We ran HISS on substitutional Mg on the Ga site next to a Ga vacancy in beta-Ga$_{2}$O$_{3}$ (on the Ga site with 4 O neighbours at a mean 1.84 Å and the Ga site with 4 O neighbours at a mean 1.84 Å, net spin 2 μB at charge +2 and 1 μB at charge +1) (remark: the same atoms are lower as another defect; such values missed their lab check) and found that its PL band width W(0 K) for electron capture by the +2 state is 0.62 eV.

When substitutional Ta on the Ga site in gallium phosphide GaP (net spin 0 μB at charge +2 and 1 μB at charge +1) is calculated with r2SCAN (remark: such values missed their lab check), the PL band width W(0 K) for electron capture by the +2 state is 0.14 eV.

When substitutional Ge on the Si site next to a Si vacancy in 4H-SiC (on the hexagonal site of Si and the hexagonal site of Si, net spin 2 μB at charge 0 and 3 μB at charge -1, in a metastable form at charge 0) is calculated with HISS (remark: the same atoms are lower as another defect; may be a broken-symmetry spin state; the pair isn't bound at some charges; such values missed their lab check), the PL band width W(0 K) for electron capture by the 0 state is 0.33 eV and the PL band width W(0 K) for hole capture by the -1 state is 0.33 eV.

We ran DD-r²SCAN on substitutional Al on the Si site next to substitutional Sn on the Si site in alpha-quartz SiO$_{2}$ (space group P3$_{2}$21, No. 154) (net spin 1 μB at charge 0 and 0 μB at charge -1) (remark: the pair isn't bound at some charges; such values missed their lab check) and found that its PL band width W(0 K) for electron capture by the 0 state is 0.68 eV and its PL band width W(0 K) for hole capture by the -1 state is 0.63 eV.

We ran DD-r²SCAN on Bi on Si's site next to C on Si's site in diamond cubic Si (space group Fd-3m) (net spin 0 μB at charge +1 and 1 μB at charge 0) (remark: such values missed their lab check) and found that its PL band width W(0 K) for electron capture by the +1 state is 0.13 eV and its PL band width W(0 K) for hole capture by the 0 state is 0.23 eV.

When substitutional Ga on the Al site next to a N vacancy in aluminum nitride AlN (net spin 0 μB at charge -1 and 1 μB at charge -2, in a metastable form at charge -1) is calculated with HSE06 (remark: a lower electronic state was found; such values missed their lab check), the PL band width W(0 K) for hole capture by the -2 state is 0.47 eV.

We ran DD-r²SCAN on substitutional Hf on the Al site next to interstitial H in sapphire (Al$_{2}$O$_{3}$) (net spin 0 μB at charge +2 and 1 μB at charge +1, in a metastable form at charge +1) (remark: one charge is never the lowest (negative U); the pair isn't bound at some charges; such values missed their lab check) and found that its PL band width W(0 K) for electron capture by the +2 state is 0.74 eV and its PL band width W(0 K) for hole capture by the +1 state is 0.72 eV.

We ran DD-r²SCAN on substitutional Ta on the Ti site in rutile TiO$_{2}$ (net spin 0 μB at charge +1 and 1 μB at charge 0) (remark: depends on the cell's size; the host also self-traps holes; such values missed their lab check) and found that its PL band width W(0 K) for hole capture by the 0 state is 0.53 eV.

We ran HISS on substitutional Zr on the Ga site in gallium arsenide GaAs (net spin 0 μB at charge +1 and 1 μB at charge 0) (remark: such values missed their lab check) and found that its PL band width W(0 K) for electron capture by the +1 state is 0.11 eV and its PL band width W(0 K) for hole capture by the 0 state is 0.11 eV.

We ran HSE06 on substitutional Hg on the Ge site in rutile GeO$_{2}$ (net spin 1 μB at charge -1 and 0 μB at charge -2) (remark: such values missed their lab check) and found that its PL band width W(0 K) for hole capture by the -2 state is 0.58 eV.

When substitutional C on the O site in ordered Hf$_{0.5}$Zr$_{0.5}$O$_{2}$ (space group Pc, No. 7) (on the O site with 2 Hf + 2 Zr neighbours at a mean 2.19 Å, and after taking an electron on the O site with 2 Hf + 2 Zr neighbours at a mean 2.19 Å, net spin 0 μB at charge +4 and 1 μB at charge +3, in a metastable form at charge +3) is calculated with r2SCAN (remark: it has rearranged away from the named sites; the host also self-traps holes; such values missed their lab check), the PL band width W(0 K) for hole capture by the +3 state is 0.47 eV.

We ran HSE06 on substitutional Co on the La site in hexagonal La$_{2}$O$_{3}$ (net spin 5 μB at charge +1 and 4 μB at charge 0) (remark: such values missed their lab check) and found that its PL band width W(0 K) for electron capture by the +1 state is 0.49 eV.